Q: What does optB88-vdW//rev-vdW-DF2 give for MoCl<sub>5</sub>* → MoCl<sub>4</sub>* + Cl* on Mo(110) precovered with 10.7 H/nm² (1.12 nm² surface supercell) (remark: the same calculation in rev-vdW-DF2 missed its lab check on clean surfaces' barriers; the saddle has no imaginary mode on a rigid slab; the layer rearranges into a higher form than its reference, and a lower one may exist; the clean surface's value is doubtful)?
A: The energy of the transition state less that on the clean surface, both relative to the gas is 1.62 eV.

Task: estimate the RPBE//rev-vdW-DF2 result for the decomposition of surface-bound RuO<sub>2</sub> to surface-bound RuO and O on Ru(0001) already carrying 3.9 O adatoms per nm² (1.02 nm² surface supercell) (remark: the layer rearranges into a higher form than its reference, and a lower one may exist; the clean surface was searched harder than the layer).
Answer: energy of the transition state less that on the clean surface, both relative to the gas 0.96 eV